HSE06 predicts that the Y_Hf-Y_Zr associate in HZO [Pc] (alloy in an ordered configuration) (remark: the host may rearrange around Y_Hf–Y_Zr(+2)) has a total magnetic moment in charge state +2 of 2 Bohr magnetons.

HSE06 predicts that the F_O-V_O associate in romarchite (tin monoxide) has a total magnetic moment in charge state +3 of 0 Bohr magnetons and a total magnetic moment in charge state +1 of 0 Bohr magnetons.

HSE06 gives the S_C-S_C associate in cubic diamond (carbon) a total magnetic moment in charge state +2 of 0 Bohr magnetons, a total magnetic moment in charge state +1 of 1 Bohr magnetons, a total magnetic moment in charge state 0 of 0 Bohr magnetons, a total magnetic moment in charge state -1 of 1 Bohr magnetons and a total magnetic moment in charge state -2 of 0 Bohr magnetons.

HSE06 gives the Ge_Si-Liᵢ associate in silicon-I a total magnetic moment in charge state +1 of 0 Bohr magnetons.

HSE06 predicts that Ge on La's site next to a vacancy of La in hexagonal La2O3 [P-3m1] (remark: the host may rearrange around Ge_La–v_La(-4); Ge_La–v_La(-4) may not be converged; Ge_La–v_La can rearrange into a lower defect) has a total magnetic moment in charge state -4 of 0 Bohr magnetons.

HSE06 gives the Sr_Hf-Zr_Hf associate in monoclinic hafnium oxide a total magnetic moment in charge state 0 of 0 Bohr magnetons, a total magnetic moment in charge state -1 of 1 Bohr magnetons and a total magnetic moment in charge state -2 of 0 Bohr magnetons.

HSE06 predicts that the Be_Ga-Liᵢ associate in zinc-blende gallium arsenide has a total magnetic moment in charge state 0 of 0 Bohr magnetons.

HSE06 predicts that the N_O-V_Al associate in rhombohedral lanthanum aluminate has a total magnetic moment in charge state +2 of 0 Bohr magnetons, a total magnetic moment in charge state +1 of 1 Bohr magnetons, a total magnetic moment in charge state -3 of 1 Bohr magnetons and a total magnetic moment in charge state -4 of 0 Bohr magnetons.

HSE06 predicts that As on Ge's site next to a vacancy of Ge in rutile GeO2 [P42/mnm] (remark: As_Ge–v_Ge(+1) can rearrange into a lower defect; the host may rearrange around As_Ge–v_Ge(+1); As_Ge–v_Ge can rearrange into a lower defect) has a total magnetic moment in charge state +1 of 2 Bohr magnetons.

HSE06 predicts that C on N's site next to Mn on Ga's site in wurtzite GaN [P63mc] has a total magnetic moment in charge state +1 of 2 Bohr magnetons, a total magnetic moment in charge state 0 of 3 Bohr magnetons, a total magnetic moment in charge state -1 of 4 Bohr magnetons and a total magnetic moment in charge state -2 of 5 Bohr magnetons.

HSE06 predicts that C on O's site next to C on O's site in monoclinic ZrO2 [P21/c] (remark: a level of C_O–C_O may be missing) has a total magnetic moment in charge state +4 of 0 Bohr magnetons, a total magnetic moment in charge state +2 of 0 Bohr magnetons, a total magnetic moment in charge state +1 of 1 Bohr magnetons, a total magnetic moment in charge state 0 of 0 Bohr magnetons, a total magnetic moment in charge state -2 of 0 Bohr magnetons and a total magnetic moment in charge state -4 of 0 Bohr magnetons.

HSE06 predicts that the Ge_In-Hf_In associate in c-indium oxide has a total magnetic moment in charge state +2 of 0 Bohr magnetons.

HSE06 predicts that the B_Al-Nᵢ associate in w-aluminum nitride (remark: another spin is within 0.1 eV) has a total magnetic moment in charge state +1 of 2 Bohr magnetons.

HSE06 predicts that the Ga_Si-Sn_Si associate in low quartz (silica) (remark: some electrons of Ga_Si–Sn_Si(-2) may be the host's own) has a total magnetic moment in charge state -2 of 1 Bohr magnetons.

HSE06 gives the V_C-V_C associate in 4H-silicon carbide a total magnetic moment in charge state +4 of 0 Bohr magnetons, a total magnetic moment in charge state +3 of 1 Bohr magnetons, a total magnetic moment in charge state +2 of 0 Bohr magnetons, a total magnetic moment in charge state +1 of 1 Bohr magnetons, a total magnetic moment in charge state 0 of 0 Bohr magnetons and a total magnetic moment in charge state -1 of 1 Bohr magnetons.

HSE06 predicts that N on O's site next to a vacancy of O in HfSiO4 [I41/amd] has a total magnetic moment in charge state +3 of 0 Bohr magnetons, a total magnetic moment in charge state +2 of 1 Bohr magnetons, a total magnetic moment in charge state +1 of 0 Bohr magnetons, a total magnetic moment in charge state -1 of 0 Bohr magnetons and a total magnetic moment in charge state -3 of 0 Bohr magnetons.